{"compound": "NbHf2Se3Te3", "space_group": "P3m1", "system": "-1% equibiaxial strain in (0001)", "method": "DFT-HSE06", "density of electronic states g(E) within roughly 0.2 eV on either side of the Fermi level [states/eV per atom]": 0.315}
{"compound": "Zn4CsP2As", "space_group": "P4/mmm", "method": "DFT-r2SCAN", "average volume per atom [Å^3/atom]": 22.0}
{"compound": "GeSnPAs", "space_group": "I2_12_12_1", "method": "DFT-PBEsol", "E_form [eV atom⁻¹]": 0.13}
{"compound": "Cu8AuPd5", "space_group": "Amm2", "system": "under 5 GPa", "method": "optB88-vdW", "density of electronic states g(E) within roughly 0.4 eV on either side of the Fermi level [states/eV per atom]": 0.399}
{"compound": "AlIn6As6P", "space_group": "R3m", "system": "-3% equibiaxial strain in (0001)", "method": "DFT-PBEsol", "average volume per atom [Å^3/atom]": 25.9}
{"compound": "Ga4In3P3Sb4", "space_group": "R3m", "method": "DFT-r2SCAN", "cell parameter a [Å]": 4.261, "unit-cell parameter c [Å]": 73.72, "ρ_calc [g/cm^3]": 5.171, "mean nearest-neighbour (NN) spacing [Å]": 2.561, "d_min(P–first shell) [Å]": 2.366, "longest P–neighbour distance in the first coordination sphere [Å]": 2.592}
{"compound": "La2NSF", "space_group": "C2/m", "method": "DFT-r2SCAN", "CBM effective mass [m_0]": 1.15}
{"compound": "layered perovskite Ta2SrK2O7", "system": "-1% strain applied along the [110] axis", "method": "DD-RSH-CAM", "calculated minimum vertical band gap [eV]": 5.760}
{"compound": "RhSrO6I", "space_group": "P312", "method": "RPA@r2SCAN", "E_form [eV atom⁻¹]": -1.28}
{"compound": "SrAsH", "space_group": "R3m", "method": "DFT-HSE06", "CBM effective mass [m_0]": 0.37}
{"compound": "AgCa2LiP2", "space_group": "P-6m2", "method": "SevenNet-0 (machine-learned potential)", "average volume per atom [Å^3/atom]": 20.3}
{"compound": "RuCuAl3", "space_group": "I4mm", "method": "DFT-PBEsol", "calculated E_gap [eV]": 0.00}